DFT results

CaMgO₆Pt₂ (R3, #146) was studied in r²SCAN (remark: doubtful), where its electron effective mass equals 1.73 m_0.
Ca3BeN2O (P4/mmm) was studied in TPSS, where its electron effective mass equals 0.34 m_0.
CdCsCuS₂ (Cmme, #67) was studied in r²SCAN, where its electron effective mass equals 0.39 m_0.
CsF₅Pb₂ (I4/mmm, #139) was studied in r2SCAN+rVV10+SOC, where its electron effective mass equals 0.66 m_0.
Al6P2As3Sb (Pmm2) was studied in mTASK (remark: doubtful), where its electron effective mass equals 0.31 m_0.
Within HSE06, Al3GaN3P (Cm) is found to have an electron effective mass of 0.28 m_0.
Within vdW-DF2, F₈InLi₅ (I4̄m2, #119) is found to have an electron effective mass of 0.79 m_0.
Within HSE06+D3(BJ), S₄Se₂Sn₂Te (C2, #5) is found to have an electron effective mass of 0.43 m_0.
Within PBEsol, Cd₅MgTe₇Zn (Cm, #8) is found to have an electron effective mass of 0.08 m_0.
Within vdW-DF3-opt2, HfS₃Zn (R3̄c, #167) is found to have an electron effective mass of 0.40 m_0.
PbCdSn2S4 (C2/m) was studied in r²SCAN, where its electron effective mass equals 0.28 m_0.
BaSr2O3 (Immm) was studied in r2SCAN+rVV10 (remark: doubtful), where its electron effective mass equals 0.51 m_0.
Within mBEEF, Cl₂CsIn (R3̄m, #166) is found to have an electron effective mass of 0.58 m_0.
Within LDA, Ga2Al5As2Sb5 (R3m) (remark: doubtful: the gap is so narrow that the bands may be inverted) is found to have an electron effective mass of 0.08 m_0.
BaSrIn4O8 (P-31m) was studied in r2SCAN+D3(BJ)-ATM, where its electron effective mass equals 0.30 m_0.
Within PBEsol, AuC₄CuRb₂ (Pmmm, #47) is found to have an electron effective mass of 0.35 m_0.
Within r²SCAN, B₂GeMgO₆ (R3̄, #148) is found to have an electron effective mass of 1.05 m_0.
Within LDA, AlAs₄Ga₄N (P1, #1) is found to have an electron effective mass of 0.06 m_0.
Within PBEsol, Li2Bi2O2SSe (P4mm) is found to have an electron effective mass of 0.25 m_0.
Within HSE06, Ag₂SiTe₄Zn (I4̄2m, #121) is found to have an electron effective mass of 0.12 m_0.
K4Ca4Bi3As (I4mm) was studied in AM05, where its electron effective mass equals 0.17 m_0.
Within vdW-DF3-opt1, AlCl₂GaO₂ (Pmm2, #25) is found to have an electron effective mass of 0.41 m_0.
Within r²SCAN, Ba₂Br₂O₂Zn (C2/m, #12) is found to have an electron effective mass of 0.41 m_0.
Within EV93, YAlPAs (P3m1) is found to have an electron effective mass of 0.19 m_0.